Simulation summary

[PBEsol] EuAgTeF (P4/nmm): length of lattice vector a = 4.216 Å, lattice constant c = 9.463 Å, calculated density = 8.024 g/cm^3, average distance from each atom to its closest neighbor = 2.683 Å
[PBEsol] Cu3SbTe4 (Fmm2), atomic ordering with I-42m symmetry: length of lattice vector a = 8.513 Å, lattice constant b = 8.536 Å, lattice constant c = 11.99 Å, calculated density = 6.274 g/cm^3, average distance from each atom to its closest neighbor = 2.573 Å
[PBEsol] Ru4FeAl3 (P4/mmm), -0.75% uniaxial strain along [001]: length of lattice vector a = 4.187 Å, lattice constant c = 5.895 Å, calculated density = 8.695 g/cm^3, average distance from each atom to its closest neighbor = 2.553 Å, minimum distance from Ru to its nearest neighbors = 2.545 Å, maximum first-shell bond length around ruthenium = 3.000 Å
[HSE06] SbNO (I2_12_12_1), ε_[001] = -4.5%, uniaxial: length of lattice vector a = 5.457 Å, lattice constant b = 5.902 Å, lattice constant c = 7.545 Å, calculated density = 4.148 g/cm^3, average distance from each atom to its closest neighbor = 1.920 Å, minimum distance from N to its nearest neighbors = 1.918 Å
[r2SCAN] Pd2AlSn (P2_1/c), ε_[001] = -0.8%, uniaxial: length of lattice vector a = 7.058 Å, lattice constant b = 6.630 Å, lattice constant c = 5.924 Å, calculated density = 8.591 g/cm^3, average distance from each atom to its closest neighbor = 2.558 Å, minimum distance from Al to its nearest neighbors = 2.512 Å
[PBEsol] Li2MnCl4 (I-42m), all spins aligned parallel: length of lattice vector a = 5.538 Å, lattice constant c = 10.67 Å, calculated density = 2.138 g/cm^3, average distance from each atom to its closest neighbor = 2.339 Å
[PBEsol] Cs2GeBr3Cl2I (Cm): length of lattice vector a = 10.44 Å, lattice constant b = 10.83 Å, lattice constant c = 7.499 Å, calculated density = 4.202 g/cm^3, average distance from each atom to its closest neighbor = 2.736 Å, β angle of the conventional unit cell = 133.7 °
[r2SCAN] GeBiSbTe4, sheet: length of lattice vector a = 4.309 Å, lattice constant b = 7.479 Å, average distance from each atom to its closest neighbor = 2.993 Å, thickness excluding van der Waals radii = 10.95 Å